{"compound": "a-Al2O3 with 7.2 F/nm²", "system": "reaction Al* + PMe3(g) → Al(PMe3)* at a top Al atom (originally bonded to 2 O and 2 F), in-plane supercell area: 1.11 nm2", "method": "r²SCAN+rVV10", "remark": "not checked against measurements; one patch of a glass that a learned potential made; the surface is metastable, as it has a lower form", "reaction energy ΔE for taking up the ligand [eV]": -1.67}
{"compound": "α-AlF3(01-12) with one extra AlF3 formula unit", "system": "reaction Al(Me2amd)* + F* + H(Me2amd)(g) → Al(Me2amd)2* + HF(g) (Me2amd = N,N'-dimethylacetamidinate) at the added Al atom (originally bonded to 5 F), in-plane supercell area: 1.92 nm2", "method": "RPBE//r²SCAN+rVV10", "remark": "not checked against measurements; a state may be metastable", "reaction energy ΔE for taking up the ligand [eV]": 0.65}
{"compound": "a-HfO2 with 6.7 F/nm²", "system": "reaction Hf(C2H5)3* + F* + Zn(C2H5)2(g) → Hf(C2H5)4* + ZnF(C2H5)(g) at a top Hf atom (originally bonded to 5 F and 1 O), in-plane supercell area: 1.19 nm2", "method": "HSE06-D3(BJ)//r²SCAN+rVV10", "remark": "not checked against measurements; a state may be metastable; one patch of a glass that a learned potential made; the surface is metastable, as it has a lower form", "reaction energy ΔE for taking up the ligand [eV]": 1.98}